First-principles data

According to PBEsol on HSE06 geometries, oxygen at an interstitial site (O_i) in hexagonal GaN (charge -1, spin 1/2, about Cs symmetry, nucleus: Ga with 1 O at 1.80 Å and 3 N at 1.93 to 1.94 Å, 3.13 Å from the atom with the most spin) (remark: this charge is never the stable one; the isotropic part lacks core polarization) has a ⁶⁹Ga isotropic hyperfine coupling of -32.5 MHz and an axial hyperfine coupling constant b of ⁶⁹Ga (with A∥ = a + 2b) of -1.47 MHz.